We ran HSE06 hybrid DFT on cubic gadolinium pyrogermanate and found that its calculated minimum direct band gap is 5.02 eV.

When Y3O4I in P4/mmm, #123 is calculated with HSE06 hybrid DFT, the calculated bandgap is 2.96 eV.

We ran r2SCAN meta-GGA on MoSi2CN3 in Pnma, #62 and found that its enthalpy of formation is -0.64 eV atom⁻¹.

When a neutral O monovacancy in LiBeVO4 in I-4, #82 is calculated with r2SCAN with the RPA's correction, the O vacancy formation energy with RPA correction is 5.57 eV.

We ran r2SCAN meta-GGA on BiTh2TaO8 in I-42m, #121 and found that its magnetic moment per atom is 0.00 μ_B/atom.

When NaTaTe2 in P63/mmc, #194 is calculated with HSE06 hybrid DFT, the calculated minimum direct band gap is 1.13 eV and the bandgap calculated with spin–orbit coupling (SOC) is 0.58 eV.

We ran GGA-PBEsol on Mg2Ta2Mo3N8 (110) in Cmc21, #36 and found that its specific surface energy is 2.55 J/m2.

When Pt8Ag14F in P3m1 is calculated with r2SCAN meta-GGA, the average volume per atom is 16.0 Å3/atom.